- 1T-TaS₂ contact to BiOI monolayer: r²SCAN+rVV10 Wad (unrelaxed) 0.251 J/m², height of the monolayer above the substrate surface 3.411 angstrom, contact work function 5.195 eV
- P63/mcm Y5Ge3(0001) on Pmmn Cu3Al(001): r²SCAN+rVV10 work of separation 2.41 J/m², shortest interatomic distance across the interface 2.39 angstrom, work function of Y₅Ge₃ minus that of Cu₃Al -1.08 eV
- Pd(001) on SnO2(110) (rutile structure): r²SCAN+rVV10 (remark: this method failed a lab check: a work of adhesion's change between two substrates) work of separation 1.71 J/m², adhesion energy Wad (capped at twice the metal's surface energy) 1.71 J/m², wetting angle 101 °
- CoO (100) on a HfSiO₄ (110) substrate: r²SCAN+rVV10 work of separation 1.10 J/m², shortest interatomic distance across the interface 2.04 angstrom, interface dipole (ID) -1.02 eV
- In0.0625Al0.9375As/In0.25Ga0.75As0.6875P0.3125 on In0.25Ga0.75As(110): HSE06 with spin–orbit coupling ΔEc (In₀.₂₅Ga₀.₇₅As₀.₆₈₇₅P₀.₃₁₂₅ relative to In₀.₀₆₂₅Al₀.₉₃₇₅As) -0.458 eV, ΔEv (In₀.₀₆₂₅Al₀.₉₃₇₅As relative to In₀.₂₅Ga₀.₇₅As₀.₆₈₇₅P₀.₃₁₂₅) -0.399 eV, calculated energy gap of In₀.₀₆₂₅Al₀.₉₃₇₅As 1.938 eV, calculated energy gap of In₀.₂₅Ga₀.₇₅As₀.₆₈₇₅P₀.₃₁₂₅ 1.081 eV
- Ta₄AlC₃ (0001)/FeBO₃ (0001) contact: r²SCAN+rVV10 with HSE06 band edges (remark: this method failed a lab check: a barrier's change between two metals on one substrate) n-type Schottky barrier 0.99 eV, p-type Schottky barrier 2.74 eV
- Pm-3m YMg(111) on C2/c Nb2O5(100): r²SCAN+rVV10 with HSE06 band edges (remark: this method failed a lab check: a barrier's change between two metals on one substrate) n-type Schottky barrier 0.35 eV, p-type Schottky barrier 3.75 eV
- ScNiGa₂/β-Ga₂O₃ (100): r2SCAN interfacial energy per unit area (γ_int) -1.86 J/m²